Calculated properties

r²SCAN+rVV10 gives hydroxylated MgO(111), with 13.1 bridging OH per nm², after replacing 9.8 OH per nm² by F (0.92 nm² cell) (remark: from a provisional projection) a mean ICOHP of the intact back bonds to O before the modification (surface Mg bonded to 2 F of the added atoms) of -1.39 eV and a mean ICOHP of the intact back bonds to O after the modification (surface Mg bonded to 2 F of the added atoms) of -1.38 eV.